Simulation summary

formula, symmetry, method, bulk modulus [GPa]
Ti2Co3Ni4Al5, "P4mm, tetragonal", PET-OMat-S (machine-learned potential), 162